Computed values

compound  system  theory  N-H distance in the transition state (breaking bond) [Å]  N-H distance in the transition state (forming bond) [Å]  magnitude of the transition state's imaginary frequency (rigid slab) [cm-1]  net Bader charge on the adsorbate in the transition state [e]  zero-point correction to the forward barrier [eV]
H transfer from NH$_3$* to iPr-amd* to form HiPr-amd* and NH$_2$* on Co(0001)  HiPr-amd: N,N'-diisopropylacetamidine, iPr-amd: N,N'-diisopropylacetamidinate  rev-vdW-DF2  1.42  1.20  773  -0.63  -0.16